First-principles data

AlB2(0001)/Zr3GeO8(101) interface, fit 2
functional: r²SCAN+rVV10
smallest cross-interface atomic separation: 1.84 angstrom
interface dipole (ID): 1.63 eV